First-principles data

Within DFT-r2SCAN, AgZnIn2 in Amm2 is found to have a volume of 20.8 Å³/atom.